Simulation summary

## AsPdSb [Pmn21]
r2SCAN+rVV10, harmonic results
lowest phonon among the waves that double the cell (negative if imaginary) by r2SCAN: 54 cm⁻¹
highest phonon at Γ without the LO shift by r2SCAN: 229 cm⁻¹
lowest optical phonon at Γ (negative if imaginary) by r2SCAN: 84 cm⁻¹
mean phonon frequency by r2SCAN: 155 cm⁻¹
zero-point energy by r2SCAN: 28.8 meV per atom
ratio of the lowest phonon gap's upper edge to its lower (1 if there is no gap) by r2SCAN: 1

## orthorhombic distrontium germanide, (001) facet
r²SCAN results
ionization potential: 2.48 eV